Calculated properties

crystal, symmetry, system, method, remark, top zone-centre optical mode [cm⁻¹]
TlVOBr3Cl, P1, -, DFT-LDA, without LO-TO splitting, 815
cubic Al₄As₃Bi, "P-43m, cubic", -, MACE-MPA-0 (machine-learned potential), without LO-TO splitting, 331
Ni3Si, Fm-3m, -, r²SCAN, without LO-TO splitting, 311
trigonal AlGa₂N₂P, "P3m1, trigonal", -, HSE, without LO-TO splitting, 671
half-Heusler CoTiAs, "F-43m, cubic", -, GGA-PBEsol, without LO-TO splitting, 292
tetragonal In₃AgSb₂Te₂, "P-4m2, tetragonal", -, GAM, without LO-TO splitting, 161
tetragonal CuKCs₄O₂S, "P4/mmm, tetragonal", -, GGA-PBEsol, without LO-TO splitting, 624
tetragonal CuSrSeF, "P4/nmm, tetragonal", -, HSE, without LO-TO splitting, 297
rhombohedral SnAg₂Ba, "R-3m, rhombohedral", -, GGA-PBEsol, without LO-TO splitting, 151
Nb2Ni4Al3Ge3, I4/mmm, -, GGA-PBEsol, without LO-TO splitting, 329
tetragonal Cd₄Ba₄SiGe₃, "I4mm, tetragonal", -, SevenNet-0 (machine-learned potential), without LO-TO splitting, 161
trigonal LuLaCs₂S₄, "P-3m1, trigonal", -, GGA-PBEsol, without LO-TO splitting, 274
monoclinic MgSr₅S₆, "C2/m, monoclinic", +2.4% [010] uniaxial strain, HSE, without LO-TO splitting, 261
tetragonal AlCa₂NaS₄, "I-42m, tetragonal", -, vdW-DF3-opt2, without LO-TO splitting, 421
Cd6Te5Se, Cm, "+2.25% biaxial strain in the (010) plane, other dimensions held", MACE-MPA-0 (machine-learned potential), without LO-TO splitting, 150
tetragonal BiTl₃Te₄, "I4/mmm, tetragonal", -, PET-OMat-S (machine-learned potential), without LO-TO splitting, 92
rhombohedral BiRbSTe, "R3m, rhombohedral", -, r²SCAN, without LO-TO splitting, 206
orthorhombic HRhS₂, "Pmn2₁, orthorhombic", "biaxial ε∥ = +1%, (010) plane", PET-OMAD-S+D3(BJ) (machine-learned potential), without LO-TO splitting, 2468
CuHg2GaS4, I-4, -, GGA-PBEsol, without LO-TO splitting, 338
monoclinic Cu₃LiO₂, "P2, monoclinic", -, GGA-PBEsol, without LO-TO splitting, 734
rhombohedral InSc₃Zn₂O₈, "R-3m, rhombohedral", lattice fixed to that of Zn₂Al₃InO₈, r²SCAN, without LO-TO splitting, 787
LaPt2Zn2, P4/mmm, -, r²SCAN, without LO-TO splitting, 229
tetragonal Sb₂GeS, "I-42d, tetragonal", -, r²SCAN, without LO-TO splitting, 186
tetragonal MgTl₂SiS₄, "I-42m, tetragonal", -, HSE, without LO-TO splitting, 519
monoclinic Sn₅GeSi₃C₃, "Cm, monoclinic", "biaxial ε∥ = -1%, (010) plane", r²SCAN, without LO-TO splitting, 591
tetragonal In₄AgCu, "P4/mmm, tetragonal", -, HSE, without LO-TO splitting, 160
orthorhombic Be₄Te₃Se, "Amm2, orthorhombic", -, HISS, without LO-TO splitting, 543
cubic NiCr₂, "Fd-3m, cubic", -, PET-OMat-S (machine-learned potential), without LO-TO splitting, 317
tetragonal AlPdRhZr, "I-4m2, tetragonal", -, GGA-PBEsol, without LO-TO splitting, 309
CaSn2S3, P-3m1, on the lattice of CaSn2Se3, r²SCAN, without LO-TO splitting, 230
tetragonal Zn₂Ba₂OSe₂F₂, "I4/mmm, tetragonal", -, r²SCAN, without LO-TO splitting, 339
trigonal Sr₂H₃Br, "P-3m1, trigonal", -, HSE, without LO-TO splitting, 1005